Task: estimate the r2SCAN-L result for V₂Mn (P3̄m1) (remark: doubtful: it includes the strain energy of another functional's geometry).
Answer: formation energy -0.20 eV/atom